Calculated properties

Task: estimate the r2SCAN+rVV10 result for Y₄Hf₃Si₃O₁₈ in Cm.
Answer: hole mass (harmonic mean over directions) 1.665 m_e

Task: estimate the PBEsol result for Ti₅WMn₄ in P4/mmm.
Answer: density of states within about 0.2 eV of the Fermi level 1.164 states/eV per atom, shear modulus (Hill average) 54.98 GPa, Young's modulus (Hill average) 151.2 GPa, elastic constant C11 317.5 GPa, elastic constant C12 144.8 GPa and elastic constant C13 147.4 GPa

Task: estimate the HSE06 result for Na2HCl in P4/mmm.
Answer: energy of formation -1.00 eV per atom

Q: What does DD-RSH-CAM give for α-CO in P213 (-2.4% uniaxial strain along [001]) (remark: doubtful: the cells may differ in a second way, such as a distortion that only some of them made, so their differences needn't come from the stated change)?
A: The calculated smallest direct gap is 12.93 eV.